When HNMe2 adsorbed on bare hexagonal La2O3(0001) (non-dissociative adsorption, θ = 0.83 nm⁻²) is calculated with r2SCAN+rVV10, the adsorption energy (negative if bound) is -0.89 eV.
We ran rev-vdW-DF2//r2SCAN+rVV10 on the etch reaction Cu(s) + HBr(g) + PMe3(g) → CuBr(PMe3)(g) + 0.5 H2(g) of elemental Cu in bulk form [Fm-3m] (remark: only r2SCAN+rVV10 has a lab check's verdict) and found that its overall reaction energy per atom removed is -0.46 eV.
We ran rev-vdW-DF2 on SiF2CH3 adsorbed on Ir(111) and found that its net Bader charge on the adsorbate is 0.39 e, its work function change on adsorption (one adsorbate per 1.03 nm²) is 0.08 eV and its highest harmonic wavenumber of the adsorbate is 3025 cm-1.
When CHCHCHCCCH* dissociation to CHCHCHCC* and CH* on the silicon-terminated hexagonal MoSi$_2$(10$\bar{1}$1) surface is calculated with r2SCAN+rVV10//rev-vdW-DF2 (remark: the same calculation in rev-vdW-DF2 missed its lab check), the activation barrier from the adsorbed reactant is 1.52 eV.
When a C atom (in C11H13Hf; bonded to 3 H and Hf) of reacted HfCp2Me2 (split into C11H13Hf (on O) and CH3 (on Si)) on dried amorphous SiO2, with strained, exposed Si and 1.4 free OH per nm² (coverage 0.69 per nm²) is calculated with r2SCAN ΔSCF on r2SCAN+rVV10 geometries (remark: not checked against measurements; one small patch, and a learned potential made the glass; the surface is metastable, as it has a lower form; other products may be lower), the core-level C 1s binding-energy shift (relative to C bonded to 3 H and Hf in gaseous HfCp2Me2) is 0.14 eV, the initial-state part of the C 1s shift (relative to C bonded to 3 H and Hf in gaseous HfCp2Me2) is 0.68 eV and the final-state (screening) part of the C 1s shift (relative to C bonded to 3 H and Hf in gaseous HfCp2Me2) is -0.54 eV.
We ran rev-vdW-DF2 on CH$_3$N(C)CH$_2$CH$_2$NC(ads) on CoAl(110) with Al/Co termination and found that its net Bader charge on the adsorbate is -0.87 e, its work function change on adsorption (one adsorbate per 0.91 nm²) is -1.51 eV and its highest harmonic wavenumber of the adsorbate is 3034 cm-1.
When an O atom (bonded to H and C; donating an H bond to O) of intact adsorbed CF3COOH on Ru(0001) with a quarter monolayer of atomic oxygen adsorbed at hcp hollows in a (2×2) arrangement (adsorbed at a surface density of 0.99 × 10¹⁴ per cm²) is calculated with r2SCAN+rVV10, the bond length O-H is 1.03 Å, the bond length O-C is 1.29 Å, the hydrogen-bond length from H to its acceptor (donated to O) is 1.50 Å and the height above the adsorbate-free surface's top heavy atom is 2.2 Å.
We ran B2GP-PLYP-D3(BJ)//ωB97X-D3(BJ) on H⁻ formation from gaseous CoH(CO)$_4$ by electron-induced ion-pair dissociation, leaving Co(CO)$_4$⁺ (remark: not checked against measurements; the double hybrid and the other functionals disagree; a ground state's spin is unsure) and found that its thermochemical threshold energy at 0 K is 11.09 eV.
When a single gas-phase pair of neutral K and Ir atoms (lowest electronic state found, classical scattering, repulsive part of the potential, K projectile on a stationary Ir target, lab-frame energy) is calculated with scalar-relativistic r2SCAN (remark: not checked against measurements), the nuclear stopping cross section (at 120 eV) is 140 eV Å², the nuclear stopping cross section (at 361 eV) is 268 eV Å², the nuclear stopping cross section (at 1203 eV) is 500 eV Å² and the nuclear stopping cross section (at 3610 eV) is 783 eV Å².
We ran HSE06 on r2SCAN+rVV10 geometries on polar orthorhombic (Pca21) ZrO2 with Sr on 3.12% of the cation sites and compensating vacancies on 1.56% of the O sites (clamped to the polar phase's (001) plane at +2% biaxial strain, in its own lowest orientation, one quasi-random Zr31SrO63 cell) (remark: not checked against measurements) and found that its calculated band gap (counting any defect levels) is 5.09 eV.
When an O atom (bonded to 1 In, 1 Ga and 2 Zn; 3.70 Å from the defect) at interstitial H (charge +1; as a hydroxyl; nearest metals Ga at 2.4 Å, Zn at 2.6 Å, Zn at 2.8 Å, Ga at 2.8 Å and In at 3.0 Å) in amorphous 1:1:2 indium-gallium-zinc oxide is calculated with r²SCAN (remark: such values missed their lab check; a learned potential made the glass), the quadrupole coupling C_Q of ¹⁷O is 4.26 MHz and the field-gradient asymmetry η is 0.36.
We ran DD-PBE0 on HSE06 geometries on the H interstitial in cubic GaP (charge 0, spin 1/2, about C3v symmetry, nucleus: Ga with 4 P at 2.36 Å, 3.87 Å from the atom with the most spin, mean of 3 alike) (remark: this charge is never the stable one) and found that its net spin on the atom (in its Voronoi cell) is 0.015 electrons.
When $\mathrm{I_{i}}$ migration in Rh [Fm$\bar{3}$m, cubic] (kick-out path with I replacing Rh, in 1 bar I2, treated as a dilute solid solution with no compound precipitation) is calculated with PBEsol + harmonic transition-state theory on rescaled r2SCAN geometries and vibrations (remark: not checked against measurements; the small cell strains the interstitial, raising its energy; the small cell strains the saddle, raising its energy; one saddle of the network is mostly a move of host atoms, with an assumed prefactor; the barrier differs much at the rougher settings that chose the path), the log10 of the permeability in atoms/(m s) (100 °C) is -109.3, the log10 of the permeability in atoms/(m s) (400 °C) is -52.6 and the log10 of the permeability in atoms/(m s) (800 °C) is -26.2.
We ran ωB97X-D3(BJ) on the transition state of the gas-phase reaction Mo(MeCp)(CO)(NO) + Si(OH)(NH2)3 → MoH(OSi(NH2)3)(MeCp)(CO)(NO) (singlet path; second reactant: a molecular model of a silanol on nitride; surface modeled: silicon nitride) and found that its H-O distance (breaking bond) is 1.40 Å, its H-O Mayer bond order (breaking bond) is 0.26, its Mo-H distance (forming bond) is 1.74 Å, its Mo-H Mayer bond order (forming bond) is 0.46, its Mo-O distance (forming bond) is 2.13 Å and its Mo-O Mayer bond order (forming bond) is 0.48.
When a capacitor at V = 0 (film: wurtzite AlN (0001), both electrodes: IrO$_2$ (101) with O termination) (8 cation planes thick, rutile IrO2 strained to fit the film, single domain, polarized from bottom to top, with one N moved from the film's outermost layer into the electrode at the top interface, one per 50 Å², neutral cell, planes counted from the interface that the polarization points away from) is calculated with r2SCAN+rVV10 (remark: not checked against measurements; an electrode reconstructed; the vacancy moved or changed its form; the defect is spread over several sites), the defect-induced band shift relative to the Fermi level in cation plane 7 is -0.38 eV and the defect-induced band shift relative to the Fermi level in cation plane 8 is -0.20 eV.
When a (111) slab of RuSi [Pm$\bar{3}$m, cubic] (relaxed 1×1 slab with Ru and Si terminations, thickness 16.8 Å, interlayer spacing at the cut 0.84 Å, Ru-terminated side, Si at a depth of 2.32 Å from the outermost atom) is calculated with r²SCAN, the outward displacement from the bulk site is 0.02 Å, the lateral displacement from the bulk site is 0.00 Å, the Bader charge is 1.07 e and the shortest Si-Ru distance is 2.32 Å.